DFT results

an interstitial Nb solute atom in hydrogen-containing amorphous silicon nitride (SiN:H, 20% H) (q = +3, ensemble mean over amorphous models, lowest-energy site in each) was studied in r2SCAN (remark: this method missed its lab check; the glass is a bond-switching model; the guest binds to a flaw of the glass in some cells), where its first-neighbour distance of the Nb atom equals 1.99 Å.